Computed values

r²SCAN predicts that substitutional Mg on the Co site at the coincidence-site interface of Si-terminated CoSi2(111) and β-Si3N4(0001) (area per solute 0.49 nm², supercell with 4:1 surface cells, rotation angle 0°, in-plane strains in Si3N4 of -1.2% and -1.2%) (remark: not checked against measurements; an idealized interface, with no sites tried inside the Si3N4; depends on the coverage, as the cell is narrow; the solute relaxes over 1 Å off that site) has a segregation energy from its most stable form, off the lattice sites beside an empty Co site, in bulk CoSi2 (negative if bound) (most stable site) of -2.12 eV.